Calculated properties

titanium mercury nitride Ti2HgN2 (space group P4mm, No. 99)
functional: PET-OMAD-S (machine-learned potential)
volume: 16 Å³ per atom